Crystal  Case  Method  Remark  Result
clean (0001) surface of β-Si3N4  C atom (in C6H18N3Si; bonded to 3 H and N; C-N 1.50 Å; one of 4 alike) of reacted SiH(NMe2)3 (split into C6H18N3Si (on N and Si) and H (on N)), coverage 0.67 per nm²  r2SCAN+rVV10  the surface is metastable, as it has a lower form; other products may be lower  shortest C–H bond length 1.08 Å; longest C-H bond distance 1.09 Å; height z (z = 0 at the top heavy atom of the adsorbate-free surface) 1.7 Å
bare AlN(10-10)  C atom (bonded to 3 H and N; one of 2 alike) of intact adsorbed SiH3(NMe2), coverage 1.08 per nm²  r2SCAN+rVV10  at best metastable, as a reacted form is lower  shortest C–H bond length 1.09 Å; longest C-H bond distance 1.10 Å; C–N bond length 1.49 Å; height z (z = 0 at the top heavy atom of the adsorbate-free surface) 2.6 Å
bare Ta(110) surface  C atom (in CH3; bonded to 3 H, and to 3 Ta of the surface; one of 2 alike) of the adsorbed product of the step AlMe2* → AlMe* + Me* (earlier: AlMe3 monomer dissociates at its bond to Me), coverage 0.81 per nm²  r2SCAN+rVV10  the product may have lower forms  shortest C–H bond length 1.10 Å; longest C-H bond distance 1.13 Å; distance from C to the nearest surface Ta atom 2.39 Å; C-Ta bond length to surface (max) 2.46 Å; height z (z = 0 at the top heavy atom of the adsorbate-free surface) 1.7 Å
α-cristobalite SiO2 (101) with silanol number α_OH = 4.9 nm⁻² (single silanols)  C atom (in C4H12N2Sb; bonded to 3 H and N; one of 4 alike) of the adsorbed product of the step O-H* + Sb(NMe2)3 → O-Sb(NMe2)2* + HNMe2, coverage 0.61 per nm²  r2SCAN+rVV10  the product may have lower forms  shortest C–H bond length 1.09 Å; longest C-H bond distance 1.10 Å; C–N bond length 1.45 Å; height z (z = 0 at the top heavy atom of the adsorbate-free surface) 1.7 Å